First-principles data

* Zn on Al's site near the interface of amorphous Al2O3 on amorphous InGaZn4O7, 1.9 Å into the amorphous Al2O3 from interface 2, at a site bonded to 5 O: HSE06 (remark: one site in one model; a metastable level; the glass itself may hold the carrier; not converged with the cell's size; this method missed its lab check; includes rebonding) vertical level above valence band of amorphous InGaZn4O7 (charge 0 to -1) 2.17 eV, relaxation energy after the vertical transition (charge 0 to -1) 1.58 eV, mass-weighted displacement ΔQ between the charge states (0/-1) 6.6 amu^½ Å